## trigonal Zr3NbGa2C2 (space group P-3m1), 0% unlike-species pairs, P-3m1 ordering
OFR2 results
electronic density of states near the Fermi level (within about 0.4 eV): 0.392 states/eV per atom

## orthorhombic RbScGaF7 (space group Imma)
evGW0@r2SCAN results
calculated energy band gap: 9.80 eV

## tetragonal V7Ir (space group I4/mmm)
r2SCAN meta-GGA results
C33: 355.1 GPa
C44: 56.59 GPa
ν_VRH: 0.354
longitudinal wave velocity of the polycrystalline aggregate: 6.109 km/s
transverse sound velocity vt of the polycrystalline aggregate: 2.906 km/s
Debye temperature ΘD from the average sound velocity: 411.8 K

## tetragonal NbCu8 (space group I4/mmm)
vdW-DF2 results
remark: doubtful: it includes the strain energy of another functional's geometry
E_form: 0.19 eV per atom

## Ti5Co3 (space group P4/mmm), at 3 GPa
DFT-LDA results
electronic density of states near the Fermi level (within about 0.2 eV): 1.001 states/eV per atom

## monoclinic PbGe3O8 (space group C2/m), uniaxial strain ∥ [010]: +1.6%, transverse dimensions constant
HSE06@PBE results
calculated energy band gap: 1.80 eV

## Zr3SiP (space group Cmcm)
DFT (PBEsol) results
Debye temperature ΘD from the average sound velocity: 346.4 K

## monoclinic La2Zr2O7 (space group C2/m), under biaxial strain of +3% in the (001) plane
HSE06+BSE results
RI at 589 nm (incl. excitons): 1.991

## rhombohedral SrCa3MgIn3 (space group R3m), 25% unlike-species pairs, R3m ordering
HSE06 hybrid DFT results
electronic density of states near the Fermi level (within about 0.4 eV): 0.424 states/eV per atom

## monoclinic Rb2AsSiH (space group P21/m)
TPSS results
harmonic average of the effective mass of holes over crystal directions: 0.561 m_0

## monoclinic MgSnN2 (space group Cm)
vdW-DF-cx results
effective mass of electrons: 0.12 m_0

## orthorhombic Ge2Si2C (space group Imm2), at 4 GPa
r2SCAN meta-GGA results
unit-cell parameter a: 3.562 Å
unit-cell edge length b: 3.591 Å
unit-cell parameter c: 25.65 Å
volumetric mass density: 4.321 g/cm3
⟨dNN⟩: 2.145 Å
shortest bond length from Ge to its first coordination sphere: 2.071 Å

## orthorhombic Co3PdNi4 (space group Pmm2)
EAM (force field) results
G_Hill: 65.48 GPa
E_Hill: 174.2 GPa
ν_VRH: 0.330
longitudinal wave velocity of the polycrystalline aggregate: 5.272 km/s
transverse sound velocity vt of the polycrystalline aggregate: 2.655 km/s
Debye temperature ΘD from the average sound velocity: 391.9 K

## monoclinic Ni4Sn3Sb (space group Cm)
DFT-LDA results
remark: doubtful: it includes the strain energy of another functional's geometry
total-energy difference E − E(ordered Pmm2): -2.302 meV/atom

## rhombohedral Mn3GaVSe8 (space group R3m)
MACE-MPA-0 (machine-learned potential) results
C44: 20.63 GPa
ν_VRH: 0.241
longitudinal wave velocity of the polycrystalline aggregate: 3.438 km/s
transverse sound velocity vt of the polycrystalline aggregate: 2.008 km/s
Debye temperature ΘD from the average sound velocity: 238.7 K

## orthorhombic NbPt2 (space group Immm)
vdW-DF2 results
electronic density of states near the Fermi level (within about 0.2 eV): 0.676 states/eV per atom
mean Fermi speed: 5.316 10⁵ m/s
G_Hill: 77.60 GPa
E_Hill: 204.9 GPa
ν_VRH: 0.321
longitudinal wave velocity of the polycrystalline aggregate: 4.385 km/s

## tetragonal WO3 (space group P4/nmm)
N12-SX results
calculated energy band gap: 1.99 eV
measured: WO3 (P21/c): band gap = 2.75 eV (crystalline)

## monoclinic Ga2F3 (space group C2/m), at 16 GPa
GLLB-SC results
calculated energy band gap: 2.36 eV

## trigonal ScZrTaO6 (space group P-31c)
HLE17 results
calculated minimum direct band gap: 3.650 eV

## tetragonal Zr4TaGe3 (space group I4/mcm)
PET-OMat-S (machine-learned potential) results
C44: 25.05 GPa
ν_VRH: 0.333
longitudinal wave velocity of the polycrystalline aggregate: 4.867 km/s
transverse sound velocity vt of the polycrystalline aggregate: 2.438 km/s
Debye temperature ΘD from the average sound velocity: 304.8 K

## orthorhombic Cs2KRbMg2Cd2Sb4 (space group Fmm2), under uniaxial strain of +2.4% in the [100] direction
M11 results
calculated minimum direct band gap: 4.862 eV

## hexagonal Zr3Ru3Si2Ge (space group P-62m), 50% unlike-species pairs, P-62m ordering
HSE06 hybrid DFT results
calculated energy band gap: 0.00 eV

## trigonal Mg2Al2Se5 (space group P-3m1), shear strain of +1.5% between the [1-100] and [0001] directions
r2SCAN meta-GGA results
harmonic average of the effective mass of holes over crystal directions: 0.698 m_0

## tetragonal HfAu8 (space group I4/mmm)
DFT (PBEsol) results
average volume per atom: 17.4 A^3/atom

## Sr4SiGeO8 (space group Cmmm)
HSE06+BSE results
RI at 589 nm (incl. excitons): 2.004

## TaW4MoC6 (space group P3m1)
r2SCAN meta-GGA results
electronic density of states near the Fermi level (within about 0.4 eV): 0.420 states/eV per atom

## Sr3Mn2O7 (space group I4/mmm)
PBE+U results
max. atomic spin moment ms: 3.000 μ_B

## rhombohedral AgRh7 (space group R-3m)
DFT (PBEsol) results
E_form: 0.06 eV per atom

## rhombohedral Co3Zn (space group R-3m)
PET-OMat-S (machine-learned potential) results
E_form: 0.03 eV per atom

## orthorhombic NbTa5Mo6 (space group Immm), shear strain of +1.8% between the [001] and [010] directions
HSE06 hybrid DFT results
electronic density of states near the Fermi level (within about 0.4 eV): 0.634 states/eV per atom

## Cr2GaC MAX phase, under biaxial strain of -1% in the (0001) plane
DFT (PBEsol) results
average volume per atom: 10.6 A^3/atom

## trigonal Al2CuInO5 (space group P3m1), at the lattice parameters of Sc2CuInO5
r2SCAN+rVV10 results
magnetization M: 0.01 μ_B/atom